## BaLa2PtO5 (P4/mbm)
r2SCAN meta-GGA results
total magnetic moment per atom: 0.0 μB/atom

## YAgSe2 (P212121)
r2SCAN+rVV10 results
total magnetic moment per atom: 0.0 μB/atom

## Mg2RhPd (Pmma)
r2SCAN meta-GGA results
total magnetic moment per atom: 0.0 μB/atom

## lead metatantalate (PbTa2O6) (C2/c)
r2SCAN meta-GGA results
total magnetic moment per atom: 0.0 μB/atom

## K2CdSiO4 (P21)
r2SCAN meta-GGA results
total magnetic moment per atom: 0.0 μB/atom

## EuNi2Ga3 (Cmcm)
r2SCAN meta-GGA results
total magnetic moment per atom: 0.0 μB/atom

## Ti2W (I4/mmm)
DFT (PBE) results
total magnetic moment per atom: 0.0 μB/atom

## Y2Al5C5 (R3m)
r2SCAN meta-GGA results
total magnetic moment per atom: 0.0 μB/atom

## NaBaBO3 (C2/m)
r2SCAN meta-GGA results
total magnetic moment per atom: 0.0 μB/atom

## YAgTe2 (P3m1)
r2SCAN meta-GGA results
total magnetic moment per atom: 0.0 μB/atom

## ZrTiGe (I4/mmm)
r2SCAN+rVV10 results
total magnetic moment per atom: 0.0 μB/atom

## Pd4P (Cmmm)
r2SCAN meta-GGA results
total magnetic moment per atom: 0.0 μB/atom

## D03 PrMg3
r2SCAN meta-GGA results
remark: 4f moments left out
total magnetic moment per atom: 0.0 μB/atom

## o'-P2O5 (Pnma)
r2SCAN meta-GGA results
total magnetic moment per atom: 0.0 μB/atom

## Mg3Pd13Sb2 (P4/mmm)
r2SCAN meta-GGA results
total magnetic moment per atom: 0.0 μB/atom

## Ni3Ga3Ge4 (Im-3m)
r2SCAN meta-GGA results
total magnetic moment per atom: 0.0 μB/atom